Computed values

Task: estimate the r2SCAN on HSE06 geometries result for a pair made of Ge at a substitutional site and a C interstitial defect in Si-I (charge +1, spin 1/2, about Cs symmetry, nucleus: Si with 4 Si at 2.34 to 2.36 Å, 3.31 Å from the atom with the most spin, mean of 2 alike) (remark: sensitive to the k-mesh; rough, as it's sensitive to the k-mesh; the isotropic part lacks core polarization).
Answer: ²⁹Si Fermi contact term -28.5 MHz and ²⁹Si anisotropic hyperfine parameter b (with A∥ = a + 2b) -5.20 MHz

Q: What does r2SCAN on HSE06 geometries give for a pair made of Si on the N site and a N monovacancy in beta-Si₃N₄ (charge -1, spin 1/2, on the N site with 3 Si at a mean 1.74 Å and the N site with 3 Si at a mean 1.74 Å, about C1 symmetry, nucleus: Si with 3 N at 1.74 to 1.78 Å and 1 Si at 2.21 Å, 4.73 Å from the atom with the most spin) (remark: this charge is never the stable one; the isotropic part lacks core polarization)?
A: The ²⁹Si Fermi contact term is -196 MHz and the ²⁹Si anisotropic hyperfine parameter b (with A∥ = a + 2b) is -13.8 MHz.

Q: What does PBEsol on HSE06 geometries give for a Fe interstitial defect in 4H-SiC (4H polytype, charge -1, spin 1/2, about C1 symmetry, nucleus: Si with 4 C at 1.78 to 1.90 Å, 3.8 Å from the atom with the most spin) (remark: the isotropic part lacks core polarization)?
A: The ²⁹Si Fermi contact term is -23.2 MHz and the ²⁹Si anisotropic hyperfine parameter b (with A∥ = a + 2b) is -2.30 MHz.